Computed values

C8H10N14O4 (space group P-1), -1% biaxial strain in the (001) plane; r²SCAN+D3(BJ); hole mass (harmonic mean over directions) 1.749 m_e; energy relative to the unstrained cell 0.188 meV/atom; mean in-plane stress, positive in tension -0.325 GPa
Ba1 In4 O7 (space group Pmmn, #59); mBJ (remark: doubtful); hole mass (harmonic mean over directions) 3.506 m_e
C18H16N2O4 (space group P-1, #2), -3% (100) biaxial strain; rVV10 (remark: doubtful); hole mass (harmonic mean over directions) 4.626 m_e
urea phase IV (CH4N2O), pressure: 0.5 GPa; rVV10; hole mass (harmonic mean over directions) 3.384 m_e
Hf2 S4 Se6 Sn3 (space group P3m1, #156), +1.5% biaxial strain in (0001), no Poisson relaxation; rev-vdW-DF2; hole mass (harmonic mean over directions) 0.287 m_e; energy relative to the unstrained cell 4.581 meV/atom; mean in-plane stress, positive in tension 2.017 GPa
K2CN2 (space group C2/m); r2SCAN (remark: doubtful); hole mass (harmonic mean over directions) 3.292 m_e
In1 O8 Sc1 Se2 (space group P-3m1, #164); mTASK (remark: doubtful); hole mass (harmonic mean over directions) 4.643 m_e
orthorhombic Bi2Se3, +1.5% (001) biaxial strain; LAK; hole mass (harmonic mean over directions) 0.616 m_e; vs measured: unstrained Bi2Se3 (R-3m): hole mass = 0.25 m_e (cyclotron mass, B perpendicular to c)
Na2 S1 Se1 (space group P6_3mc, #186); PBEsol; hole mass (harmonic mean over directions) 0.653 m_e
MgCd4S4Te (space group I-4m2); PBEsol (remark: doubtful); hole mass (harmonic mean over directions) 0.551 m_e
Br1 F6 Li1 (space group R-3m, #166); TASK; hole mass (harmonic mean over directions) 1.933 m_e
Ge4 Se3 Te1 (space group Pm, #6); rSCAN; hole mass (harmonic mean over directions) 0.369 m_e
Cd1 Pb5 Se3 Te3 (space group P3m1, #156); PBEsol; hole mass (harmonic mean over directions) 0.168 m_e
Ga1 O8 Pb4 Ta1 (space group Cmmm, #65); r2SCAN; hole mass (harmonic mean over directions) 0.554 m_e; median energy of the optical transitions 6.000 eV
Hf1 O3 Sr1 (space group Cmcm, #63); PBEsol (remark: doubtful); hole mass (harmonic mean over directions) 1.784 m_e
O4 Ta1 Y1 (space group Cmc2_1, #36), -1.5% [001] uniaxial strain; r2SCAN; hole mass (harmonic mean over directions) 2.014 m_e; energy relative to the unstrained cell 2.097 meV/atom; uniaxial stress, positive in tension -3.196 GPa